Computed values

optB88-vdW on rev-vdW-DF2 geometries run on bare WC(0001), ending in W, ordered monolayer of the carboxylic acid C19H38O2 (R-COOH → RCOO* + ½ H2, R = octadecyl), 4.55 molecules/nm², 1 per cell (remark: this kind of calculation missed its lab check; such changes were mostly too negative; noisy by about 0.05 eV; a carboxylate has bent over, and binds through its carbon too) finished: work function difference (coated minus uncoated) = -0.52 eV
BEEF-vdW on rev-vdW-DF2 geometries run on bare wurtzite ZnO(10-10), ordered monolayer of the alcohol C18H38O (R-OH → RO* + H*, R = octadecyl, H* on a surface anion), 2.98 molecules per nm², 1 per cell (remark: this kind of calculation missed its lab check; such changes were mostly too negative) finished: Φ_coated − Φ_uncoated (step in E_vac at zero band bending) = -0.67 eV
rev-vdW-DF2 run on clean monoclinic ZrO2(001), ordered monolayer of the phosphonic acid C18H39O3P (R-PO(OH)2 → RPO3H* + H*, R = octadecyl, H* on a surface anion), 2.48 molecules/nm², 2 per cell (remark: this kind of calculation missed its lab check; such changes were mostly too negative; the surface may rebuild to a lower form; protons moved, so the layer isn't quite the equation's product; includes a rearrangement of the surface) finished: Φ_coated − Φ_uncoated (step in E_vac at zero band bending) = -1.52 eV
BEEF-vdW on rev-vdW-DF2 geometries run on unmodified gold (111), ordered monolayer of the phosphonic acid C11H26NO3P (R-PO(OH)2 → RPO3H* + ½ H2, R = 11-aminoundecyl), 3.43 molecules/nm², 1 per cell (remark: this kind of calculation missed its lab check; such changes were mostly too negative; without the herringbone reconstruction) finished: work function difference (coated minus uncoated) = -0.94 eV
optB88-vdW on rev-vdW-DF2 geometries run on (0001) face of 4H-SiC fully covered with OH, one on each surface Si atom, ordered monolayer of the silanetriol C10H7F17O3Si (O-H* + R-Si(OH)3 → O-Si(OH)2R* + H2O, R = 1H,1H,2H,2H-perfluorodecyl), 3.49 molecules/nm², 2 per cell (remark: this kind of calculation missed its lab check; on the hexagonally stacked one of this polytype's two terraces; such changes were mostly too negative; the silanes aren't cross-linked; the uncoated slab has two close forms, which differ in work function) finished: Φ_coated − Φ_uncoated (step in E_vac at zero band bending) = 0.91 eV
rev-vdW-DF2 run on Ge(111), with one H on each top Ge atom, ordered monolayer of the alkyne C12H5F17 (Ge-H* + R-C≡CH → Ge-CH=CHR*, R = 1H,1H,2H,2H-perfluorodecyl), 2.89 molecules per nm², 2 per cell (remark: this kind of calculation missed its lab check; such changes were mostly too negative) finished: Φ_coated − Φ_uncoated (step in E_vac at zero band bending) = 0.92 eV
r2SCAN+rVV10 on rev-vdW-DF2 geometries run on pristine AlN(10-10), ordered monolayer of the alcohol C4H10O (R-OH → RO* + H*, R = butyl, H* on a surface anion), 2.59 molecules/nm², 2 per cell (remark: this kind of calculation missed its lab check; such changes were mostly too negative) finished: Φ_coated − Φ_uncoated (step in E_vac at zero band bending) = -1.13 eV
BEEF-vdW on rev-vdW-DF2 geometries run on unmodified platinum (111), ordered monolayer of the alkyne C8H6 (R-C≡CH → RCC* + ½ H2, R = phenyl), 3.75 molecules/nm², 1 per cell (remark: this kind of calculation missed its lab check; such changes were mostly too negative) finished: work function difference (coated minus uncoated) = -2.22 eV
rev-vdW-DF2 run on diamond(111), with one H on each top C atom, ordered monolayer of the alkyne C6H10 (C-H* + R-C≡CH → C-CH=CHR*, R = butyl), 3.65 molecules per nm², 1 per cell (remark: this kind of calculation missed its lab check; such changes were mostly too negative) finished: Φ_coated − Φ_uncoated (step in E_vac at zero band bending) = -0.47 eV
r2SCAN+rVV10 on rev-vdW-DF2 geometries run on clean β-Ga2O3 (010) surface, ordered monolayer of the sulfonic acid C18H38O3S (R-SO3H → RSO3* + H*, R = octadecyl, H* on a surface anion), 1.46 molecules/nm², 1 per cell (remark: this kind of calculation missed its lab check; such changes were mostly too negative) finished: Φ_coated − Φ_uncoated (step in E_vac at zero band bending) = -0.69 eV
r2SCAN+rVV10 on rev-vdW-DF2 geometries run on bare Al(111), ordered monolayer of the phosphonic acid C18H39O3P (R-PO(OH)2 → RPO3H* + ½ H2, R = octadecyl), 4.15 molecules per nm², 2 per cell (remark: this kind of calculation missed its lab check; such changes were mostly too negative; a thicker slab binds a little more weakly) finished: work function difference (coated minus uncoated) = -1.85 eV
rev-vdW-DF2 run on clean α-Al2O3(0001) surface, ordered monolayer of the carboxylic acid C19H38O2 (R-COOH → RCOO* + H*, R = octadecyl, H* on a surface anion), 2.56 molecules/nm², 1 per cell (remark: this kind of calculation missed its lab check; such changes were mostly too negative) finished: Φ_coated − Φ_uncoated (step in E_vac at zero band bending) = -0.92 eV
optB88-vdW on rev-vdW-DF2 geometries run on pristine ZrN(100), ordered monolayer of the amine C6H7N (R-NH2 → RNH2*, R = phenyl), 3.18 molecules/nm², 1 per cell (remark: this kind of calculation missed its lab check; such changes were mostly too negative; noisy by about 0.05 eV) finished: work function difference (coated minus uncoated) = -0.48 eV
BEEF-vdW on rev-vdW-DF2 geometries run on adsorbate-free rutile-type GeO2(110), ordered monolayer of the carboxylic acid C13H26O2 (R-COOH → RCOO* + H*, R = dodecyl, H* on a surface anion), 4.2 molecules/nm², 3 per cell (remark: this kind of calculation missed its lab check; sensitive to the slab's thickness; such changes were mostly too negative; protons moved, so the layer isn't quite the equation's product) finished: Φ_coated − Φ_uncoated (step in E_vac at zero band bending) = -2.44 eV
optB88-vdW on rev-vdW-DF2 geometries run on bare tetragonal SrTiO3(001), TiO2-ended, ordered monolayer of the phosphonic acid C4H11O3P (R-PO(OH)2 → RPO3H* + H*, R = butyl, H* on a surface anion), 4.95 molecules/nm², 3 per cell (remark: this kind of calculation missed its lab check; such changes were mostly too negative; a proton has passed between the heads, so the equation gives their average form) finished: Φ_coated − Φ_uncoated (step in E_vac at zero band bending) = -0.82 eV
optB88-vdW on rev-vdW-DF2 geometries run on unmodified niobium (110), ordered monolayer of the carboxylic acid C11H5F17O2 (R-COOH → RCOO* + ½ H2, R = 1H,1H,2H,2H-perfluorodecyl), 2.61 molecules/nm², 1 per cell (remark: this kind of calculation missed its lab check; such changes were mostly too negative; noisy by about 0.05 eV; a carboxylate has bent over, and binds through its carbon too) finished: work function difference (coated minus uncoated) = 0.09 eV